TlInF6 (R-3); DFT-LDA (remark: doubtful: it relaxed to a cell whose proportions differ from the given one's by over 8%); effective mass of electrons: 0.46 m_e
In3Al2PSb4 (C2), -3% biaxial strain in the (001) plane; SCAN (remark: doubtful); effective mass of electrons: 0.15 m_e
Mg3Be2Se2Te3 (R3m), +2% biaxial strain in the (0001) plane, other dimensions held; HSE; effective mass of electrons: 0.24 m_e
SrPbTeO6 (P312); TASK; effective mass of electrons: 0.60 m_e
YCsS2 (R-3m); LAK; effective mass of electrons: 0.50 m_e
Ge20H46N2O2Zn2 (P-1); rVV10; effective mass of electrons: 0.80 m_e
K4CuAgSbBi (Cm), +1.5% uniaxial strain along [001]; r²SCAN; effective mass of electrons: 0.32 m_e
PbCaK2I6 (Fm-3m), on the lattice of K2CaPbBr6; GGA-PBEsol; effective mass of electrons: 0.34 m_e